DFT results

Within r2SCAN meta-GGA, Zr3RhPd2 in Cmmm, No. 65 is found to have a unscreened plasma energy of free electrons of 5.02 eV, a least unscreened plasma energy over polarisations of 3.88 eV, a lowest plasmon of 11.63 eV, a plasmonic quality −ε1/ε2 at 633 nm of 0.63, a sunlight absorbed by an opaque piece of 36 % and a daylight through a 10 nm film of 39 %.

Hf2MoGa in P4/mmm, No. 123 was studied in r2SCAN meta-GGA, where its quadrupole coupling size (Mo) equals 5.44 MHz, its highest NQR line (Mo) equals 1.63 MHz, its field gradient Vzz (Ga) equals -2.74 ×10²¹ V/m², its field gradient's asymmetry (Ga) equals 0.00, its quadrupole coupling size (Ga) equals 11.3 MHz and its highest NQR line (Ga) equals 5.67 MHz.

Ag4Au4In in I4/mmm, No. 139 was studied in r2SCAN meta-GGA, where its interband ε2 (0.5 eV) equals 116, its interband ε2 (0.75 eV) equals 37, its interband ε2 (1 eV) equals 20, its interband ε2 (1.25 eV) equals 8.8, its interband ε2 (1.5 eV) equals 5.7 and its interband ε2 (2 eV) equals 3.4.

BaMgPdGa in R3m, No. 160 was studied in r2SCAN meta-GGA, where its states at the Fermi level per eV per atom of its element (Ba 5d) equals 1.09, its states at the Fermi level per eV per atom of its element (Pd 4d) equals 0.28, its states at the Fermi level per eV per atom of its element (Ga 4s) equals 0.065 and its states at the Fermi level per eV per atom of its element (Ga 4p) equals 0.95.

Ac2AlRhO6 in Fm-3m was studied in r2SCAN meta-GGA, where its theoretical least direct gap equals 1.62 eV and its theoretical band gap with spin-orbit coupling equals 1.56 eV.

Within r2SCAN meta-GGA, CaTi4Ir5 in P4/mmm is found to have a nearest neighbours (Ti–Ir) of 2.56 Å and a nearest neighbours (Ca–Ca) of 3.01 Å.

Within r2SCAN meta-GGA, La2Au4ZnSn in P-3m1, No. 164 is found to have a mean Bader charge (La) of 1.66 e, a mean Bader charge (Au) of -0.94 e, a mean Bader charge (Zn) of 0.32 e and a mean Bader charge (Sn) of 0.10 e.

Within r2SCAN meta-GGA, KAu3Sn3 in Pmmn, No. 59 is found to have a field gradient Vzz (K) of -0.26 ×10²¹ V/m², a field gradient's asymmetry (K) of 0.29, a quadrupole coupling size (K) of 0.373 MHz and a highest NQR line (K) of 0.189 MHz.